First-principles data

Q: What does PBE give for an atomically thin sheet of germanium selenide (in the GeTe lattice)?
A: The hole effective mass mh* harmonically averaged over directions is 0.311 m_0.

Task: estimate the PBE result for Ca3PCl3 perovskite.
Answer: hole effective mass mh* harmonically averaged over directions 0.428 m_0

Task: estimate the PBEsol result for PbCd2Te3 (Imm2, orthorhombic) (remark: doubtful).
Answer: hole effective mass mh* harmonically averaged over directions 0.452 m_0

Task: estimate the PBEsol result for titanium orthosilicate (P6_3mc, hexagonal) (remark: doubtful).
Answer: hole effective mass mh* harmonically averaged over directions 1.788 m_0

Task: estimate the PBE+D3(BJ) result for AlGa3O6 (Cm, monoclinic) (-1% (010) biaxial strain) (remark: doubtful).
Answer: hole effective mass mh* harmonically averaged over directions 3.144 m_0

Q: What does r2SCAN give for SrPbTi2O6 (P4/mmm, tetragonal) (P = 12 GPa)?
A: The hole effective mass mh* harmonically averaged over directions is 0.823 m_0.

Task: estimate the PBEsol result for Ga3AlN4 (R3m, rhombohedral).
Answer: hole effective mass mh* harmonically averaged over directions 0.457 m_0

Q: What does WC give for Zr3HfO8 (Pmm2, orthorhombic) (remark: doubtful)?
A: The hole effective mass mh* harmonically averaged over directions is 1.711 m_0.

Task: estimate the LDA result for Al2AsSb (P3m1, trigonal).
Answer: hole effective mass mh* harmonically averaged over directions 0.240 m_0, G_VRH 35.43 GPa, aggregate Young's modulus Y (VRH) 89.59 GPa, elastic constant C11 115.1 GPa and elastic constant C12 41.65 GPa

Task: estimate the rSCAN result for niobium oxytrichloride (P4_2/mnm, tetragonal) (P = 4.5 GPa).
Answer: hole effective mass mh* harmonically averaged over directions 1.193 m_0

Q: What does PBEsol give for La2I3Br3 (P-6) (-1% biaxial strain in the (11-20) plane)?
A: The hole effective mass mh* harmonically averaged over directions is 0.672 m_0, the E_strain is 1.185 meV/atom and the mean in-plane stress (negative in compression) is -0.534 GPa.

Q: What does PBEsol give for Cs3Bi7Se12 (Cm, monoclinic) (+1% uniaxial deformation along [100])?
A: The hole effective mass mh* harmonically averaged over directions is 0.318 m_0, the E_strain is 0.332 meV/atom and the axial stress under uniaxial loading (tensile positive) is 0.338 GPa.

Q: What does PBE give for Ag6SiMoO8 (R3) (remark: doubtful)?
A: The hole effective mass mh* harmonically averaged over directions is 3.863 m_0.

Q: What does GLLB-SC give for GeSi3O8 (Pmmm) (+2.4% biaxial strain in the (001) plane, other dimensions held)?
A: The hole effective mass mh* harmonically averaged over directions is 1.389 m_0.

Q: What does rev-vdW-DF2 give for KNaCl2 (P-3m1) (-0.75% biaxial strain in the (0001) plane)?
A: The hole effective mass mh* harmonically averaged over directions is 1.374 m_0, the E_strain is 0.403 meV/atom and the mean in-plane stress (negative in compression) is -0.330 GPa.

Q: What does r²SCAN+D3(BJ) give for Se5S (P1, triclinic) (+2% uniaxial deformation along [001])?
A: The hole effective mass mh* harmonically averaged over directions is 0.473 m_0, the E_strain is 0.701 meV/atom and the axial stress under uniaxial loading (tensile positive) is 0.477 GPa.